silanol-terminated alpha-quartz SiO2 (0001) surface, 9.7 OH nm⁻², all geminal, etch step (*O)Si(OH)3 + HCOOH(g) → *OH + Si(OCHO)(OH)3(g) (HCOOH breaking the last Si-O back bond; once the site has reacted with 1 H2O), simulation cell with a 1.44 nm² cross-section parallel to the surface by ωB97M-V//r2SCAN+rVV10 (remark: r2SCAN+rVV10 missed its lab check on barriers) → intrinsic barrier from the adsorbed state 2.09 eV, TS energy relative to separated reactants 1.40 eV, E_a,rev (from the adsorbed products) 1.55 eV
bare Si(001)-2×1 surface, reaction SiHCl3(g) → SiHCl2* + Cl* (dissociative adsorption; the two halves go to the two atoms of one dimer) at whichever two nearby dimer atoms give the lowest path (bare Si and bare Si), cell cross-section 2.36 nm² parallel to the surface by HSE06-D3(BJ)//r2SCAN+rVV10 (remark: r2SCAN+rVV10 missed its lab check on barriers; a barrierless path may exist) → forward reaction barrier from the adsorbed state 0.10 eV, transition state energy with respect to the isolated reactants -0.44 eV, reverse activation energy 2.21 eV, ΔE‡_overall, largest rise from any state to a subsequent one 0.10 eV